Simulation summary

We ran ωB97M-V without VV10//ωB97X-D3(BJ) on gaseous IrOF4 (name: tetrafluorooxoiridium) (remark: not checked against measurements) and found that its mean static electronic polarizability is 6.95 Å³. We ran ωB97M-V without VV10//ωB97X-D3(BJ) on gaseous SeH(NCO) (name: hydrido(isocyanato)selenium) (remark: not checked against measurements) and found that its mean static electronic polarizability is 7.51 Å³. When gaseous [AlH3]2 (name: aluminium trihydride dimer) is calculated with ωB97M-V without VV10//ωB97X-D3(BJ) (remark: not checked against measurements), the mean static electronic polarizability is 9.15 Å³. We ran ωB97M-V without VV10//ωB97X-D3(BJ) on gaseous ZrPhCl3 (name: trichloro(phenyl)zirconium) (remark: not checked against measurements) and found that its mean static electronic polarizability is 23.2 Å³.